Calculated properties

CaHgSb in No. 189 by PBE+D3 => N(E) within ~0.2 eV of EF 0.353 states/eV per atom
Ti3Sn in No. 221, (111) slab, 4.8 Å thin film by revPBE => N(E) within ~0.2 eV of EF 2.011 states/eV per atom
rocksalt hafnium(III) nitride, (110) slab, 11.3 Å thin film by rVV10 => N(E) within ~0.2 eV of EF 0.457 states/eV per atom
cobalt monoaluminide in No. 166, (10-10) slab, 6.2 Å thin film by rev-vdW-DF2 => N(E) within ~0.2 eV of EF 1.006 states/eV per atom, spin polarisation near the Fermi level -29.30 %, max. atomic spin moment ms 0.887 μ_B
titanium(IV) carbide in No. 194, (10-10) slab, 12.4 Å thin film by vdW-DF-cx => N(E) within ~0.2 eV of EF 0.140 states/eV per atom
MoSi2-type HfPd2, (110) slab, 7.3 Å thin film by GGA-PBE => N(E) within ~0.2 eV of EF 0.565 states/eV per atom
Fe2S3 in R-3c by GGA-PBEsol (remark: doubtful) => N(E) within ~0.2 eV of EF 0.377 states/eV per atom
orthorhombic manganese monophosphide in No. 62, (001) slab, 8.8 Å thin film by DFT-LDA => N(E) within ~0.2 eV of EF 0.743 states/eV per atom, spin polarisation near the Fermi level -22.42 %, max. atomic spin moment ms 2.216 μ_B
tetragonal CuZr2 by GGA-PBEsol => N(E) within ~0.2 eV of EF 0.593 states/eV per atom, average Fermi velocity 4.162 10⁵ m/s
TiMoN in No. 109, (110) slab, 5.9 Å thin film by SCAN => N(E) within ~0.2 eV of EF 0.872 states/eV per atom
MoReSe4 in No. 8 by rev-vdW-DF2 => N(E) within ~0.2 eV of EF 0.434 states/eV per atom
TiVMnCo in No. 99, (110) slab, 4.1 Å thin film by GGA-PBE => N(E) within ~0.2 eV of EF 1.250 states/eV per atom, spin polarisation near the Fermi level -26.25 %, max. atomic spin moment ms 1.304 μ_B